We ran DFT (r2SCAN) on Sc$_5$RuGa$_4$ in P4/mmm and found that its mean Bader basin volume (Sc) is 11.7 Å³, its mean Bader basin volume (Ru) is 24.4 Å³ and its mean Bader basin volume (Ga) is 24.8 Å³.
We ran DFT (r2SCAN) on NiPd$_3$ in P6$_3$/mmc and found that its nearest neighbours (Pd–Pd) is 2.68 Å and its nearest neighbours (Ni–Pd) is 2.70 Å.
We ran DFT (r2SCAN) on Ti$_2$NbAlC in P4/mmm and found that its reflectance (450 nm) is 55 %, its reflectance (550 nm) is 50 %, its reflectance (633 nm) is 44 % and its reflectance (650 nm) is 43 %.
We ran r2SCAN+U on YPu$_2$F$_{11}$ in Ibam and found that its electrons per atom (filled shells, Y 4d) is 0.9, its band centre from the valence band top (filled shells, Y 4d) is -3.39 eV, its electrons per atom (filled shells, Pu 6d) is 1.1, its band centre from the valence band top (filled shells, Pu 6d) is -3.51 eV, its electrons per atom (filled shells, Pu 5f) is 4.5 and its band centre from the valence band top (filled shells, Pu 5f) is -1.07 eV.